Calculated properties

compound; space group; case; theory; result
SnNb2O6; C2/c; -1.5% biaxial strain in the (001) plane; DFT (r2SCAN); "lowest optical-branch frequency at the BZ center (negative for an imaginary mode) 53.22 cm-1; mean high-frequency relative permittivity 6.298; long-wavelength index of refraction (isotropic average) 2.510"
CsRbAl2S4; C2; -; PBEsol+D3(BJ)+SOC; theoretical energy band gap 3.22 eV